Simulation summary

Q: What does r2SCAN+rVV10 with independent particles and HSE06's gap, at long wavelengths give for trigonal K₂Sb₂B₂O₇ in P3̄m1 (gap: HSE06, wavelength: 589, thickness: 500)?
A: The independent-particle refractive index in the long-wavelength limit is 1.94 and the static birefringence Δn (IPA) is 0.160.

Q: What does HSE06 give for monoclinic CuVMoO₆ in Cm?
A: The theoretical lowest direct bandgap is 1.26 eV.

Q: What does PBEsol give for cubic LuYIr₂ in Fm3̄m?
A: The heat of formation is -0.8 eV atom⁻¹.

Q: What does r2SCAN, averaged at 300 K give for CuCrS2 in R3m?
A: The ⟨mh*⟩ is 1.25 m0.

Q: What does PBEsol give for YPt2In in P63/mmc (wavelength: 633, thickness: 10)?
A: The minimum plasma frequency over polarization directions is 4.14 eV, the middle principal plasma frequency normalised by the highest is 1, the reflectance R at λ = 633 nm is 50 %, the LSPR quality factor −ε′/ε″ (λ = 633 nm) is 0.17, the L* is 75 and the a* value is 0.00.

Task: estimate the r²SCAN result for trigonal TlCrSe₂ in P3̄m1 (remark: the magnetic order is undecided).
Answer: magnetic moment 0.0 Bohr magnetons per atom

Task: estimate the phonons alone in PBEsol, at 300 K result for orthorhombic RaPd₂Ge in Pmmn.
Answer: electronic mean free path ℓ at T = 300 K 9.9 nm

Task: estimate the r2SCAN with the coupling to phonons result for tetragonal TiNb₄Cu in P4/nmm.
Answer: electronic heat capacity coefficient γel (r2SCAN functional) 36.87 mJ/(mol K²)

Task: estimate the PBEsol, harmonic result for NaMgAlF6 in Imma.
Answer: softest optical mode frequency at q = 0 in GGA-PBEsol (negative if unstable) 56 cm⁻¹, highest zone-centre vibrational frequency in PBEsol neglecting LO–TO splitting 636 cm⁻¹, PBEsol-calculated frequency of the lowest-lying cell-doubling phonon (negative for an unstable mode) 23 cm⁻¹, most negative imaginary-mode wavenumber calculated with the PBEsol functional (0 if none) 0 cm⁻¹, highest phonon frequency calculated with PBEsol 709 cm⁻¹ and average phonon frequency (PBEsol) 312 cm⁻¹

Q: What does r2SCAN+rVV10 give for monoclinic Hg₃Cl₂ in C2/m?
A: The magnetic moment is 0.0 Bohr magnetons per atom.

Task: estimate the r²SCAN result for PrYO3 in Pnma.
Answer: volume per atom 15 Å³ per atom

Q: What does HSE06 give for BaCdPF in P4/nmm?
A: The theoretical Eg is 1.9 eV.

Q: What does r2SCAN+rVV10 give for monoclinic Ag₂SeI₆ in C2/m?
A: The magnetic moment is 0.0 Bohr magnetons per atom.

Task: estimate the r²SCAN result for tetragonal BaSrSn₂P₂ in P4mm.
Answer: magnetic moment 0.0 Bohr magnetons per atom

Q: What does PBE give for Fe3Ru4Ge in Im-3m?
A: The volume per atom is 13 Å³ per atom.

Q: What does PBEsol give for Pd6Tl2B in Fm-3m?
A: The mass per unit volume is 12.80 g/cm³ and the density of states at the Fermi energy is 0.42 per eV per atom.

Q: What does r2SCAN+rVV10 give for MoPo2Te2 in P-6m2?
A: The mass per unit volume is 8.62 g/cm³, the energy relative to competing phases is 129 meV atom⁻¹, the cohesive energy Ec is 3.24 eV atom⁻¹ and the density of states at the Fermi energy is 0.52 per eV per atom.

Q: What does strained cells' stresses (r2SCAN+rVV10) give for trigonal InSi₂SCl in P3m1 (temperature: 300, bands: hse06, carriers: electrons, doping: 19)?
A: The AMSET input longitudinal modulus is 59 GPa.

Q: What does r²SCAN give for trigonal CsTiOF₃ in P31m?
A: The mass per unit volume is 4.05 g/cm³, the energy relative to competing phases is 58 meV atom⁻¹ and the cohesive energy Ec is 5.24 eV atom⁻¹.

Task: estimate the PBEsol result for tetragonal Be₄Al₃B₄ in I4/mmm.
Answer: magnetic moment 0.0 Bohr magnetons per atom

Task: estimate the HSE06 result for Rb2TeS2 in Imm2.
Answer: theoretical lowest direct bandgap 1.82 eV

Q: What does PBEsol give for tetragonal HfZr₂Au in P4₂/mmc?
A: The phonon-limited resistivity along the most conductive direction at 300 K is 47.15 μΩ-cm, the ratio of the resistivity along the least conductive direction to that along the most conductive is 1.02, the Ziman resistivity ρe-ph at T = 77 K is 8.66 μΩ-cm, the temperature coefficient of resistivity (TCR) due to electron-phonon scattering at 300 K is 0.35 % per K, the τ_Drude(300 K) is 6.8 fs and the Drude plasma frequency ωp from PBEsol is 3.87 eV.

Task: estimate the r²SCAN result for L21-ordered Fe₂CoSi.
Answer: theoretical Eg 0.0 eV

As measured, AsI3 (R-3) has a formation enthalpy of -13.7 kcal/mol (298 K).
Task: estimate the r2SCAN+D4 result for hexagonal arsenous iodide in P6₃/mmc.
Answer: heat of formation 0.0 eV atom⁻¹